Simulation summary

HSE06 predicts that BaCaTi2O6 (space group Amm2) has a highest vibration at Γ, without the longitudinal shift, in HSE06 of 831 cm⁻¹, a strength of the strongest infrared line in HSE06 of 3186 km/mol per formula unit, a strength per volume of all the infrared lines in HSE06 of 106.40 km/mol per Å³, a share of the strongest infrared line in the strength of all, in HSE06 of 23 % and a frequency of the strongest infrared line in HSE06 of 249 cm⁻¹.

r²SCAN+rVV10 gives β-Ti3Au (space group #223) a bulk modulus of 149 GPa.